Au₃Pd₄Sn₂ (C2/m, No. 12)
functional: PET-OMAD-S (machine-learned potential)
V/N: 17 A^3/atom

AgLaMg (P31m, No. 157), platinum replacing silver (next to 3 La and 6 Mg), 1 out of 9
functional: SG4
electronic DOS in a window of about ±0.4 eV centered on the Fermi energy: 0.967 states/eV per atom

IrPTi(101̄0) surface (P6̄2m, No. 189), film 21.5 angstroms in thickness
functional: PET-OMat-S (machine-learned potential)
surface energy: 2.0 J m-2

tetragonal lead(II) titanate, erbium replacing titanium, 1 out of 8
functional: PBEsol
computed maximum gap around the Fermi energy: 1.653 eV
computed HOMO-LUMO gap: 0.000 eV

Hf₅S₇Se₃, 2D sheet
functional: PBEsol
E_vac − E_VBM: 5.9 eV

Ga₂S₅Te (P1, No. 1)
functional: r2SCAN
remark: doubtful: two programs disagree under PBEsol
reciprocal of the direction-averaged inverse hole effective mass: 1.482 mₑ
transverse acoustic velocity v_T in polycrystalline form: 1.817 km s⁻¹
Θ_D (elastic): 202.6 K

MgSnGe2O6 (R3), sheet, 3 layers
functional: HISS
computed band-gap energy: 4.5 eV

Ge₃Si₅Ti₃Zr (P2, No. 3), arsenic replacing germanium (next to 2 Ge, 3 Si, 3 Ti and 2 Zr), 1 out of 9
functional: r2SCAN
a-axis length: 4.938 Å
b-axis lattice constant: 8.531 Å
lattice parameter c: 5.011 Å
avg. dopant–NN distance (10 neighbors): 2.786 Å
relative change in volume per atom: -0.060 %

zirconium monogermanide (Cmcm, No. 63)
functional: HSE06
computed band-gap energy: 0.0 eV
observed: ZrGe (Pnma): band gap 0 eV (metallic, no gap)

Co₂Ni₂Ru(100) surface (C2/m, No. 12), film 3.6 angstroms in thickness
functional: r2SCAN
net magnetic moment μ: 1.2 μB/atom

Al₃Ga₂In₃P₈ (Pm, No. 6), neutral native phosphorus interstitial, supercell size: 32 atoms
functional: HSE06
remark: doubtful
computed maximum gap around the Fermi energy: 0.441 eV
total spin moment m_s of the cell: 1 Bohr magnetons
maximum local spin moment: 0.195 Bohr magnetons

Al₆AsGaP₆ (R3m, No. 160), neutral phosphorus vacancy (site 2 of 6), supercell size: 42 atoms
functional: r2SCAN+D4
remark: doubtful: the moment doesn't fit the electron count, so bands are partly filled on this k-mesh
computed maximum gap around the Fermi energy: 0.435 eV
computed HOMO-LUMO gap: 0.000 eV